First-principles data

transition-state theory on r²SCAN+rVV10 gives RuO4 adsorbed on amorphous SiO2 surface with 4.1 F atoms per nm² (surface cell area 1.45 nm², p = 10 Pa) (remark: not checked against measurements; one patch of a glass that a learned potential made; the slab has a lower form) a log10 θ_eq of the intact molecule at 250 °C, neglecting reactions of -7.0.